tetragonal SrTiO3 [I4/mcm], Al on Ti's site, charge +1, spin 1, about C1 symmetry, nucleus: O with 1 Al at 1.94 Å, 1 Ti at 2.15 Å and 3 Sr at 2.75 to 2.82 Å, with the most spin, mean of 2 alike by HSE06 hybrid DFT (remark: some of the distortion may be the host's own) => principal component of A(¹⁷O) with the smallest absolute value 34.8 MHz, principal component of A(¹⁷O) with the second-largest magnitude 35.2 MHz, oxygen-17 hyperfine interaction tensor eigenvalue farthest from zero -129 MHz, core-polarization contribution to the ¹⁷O isotropic hyperfine coupling constant 46.5 MHz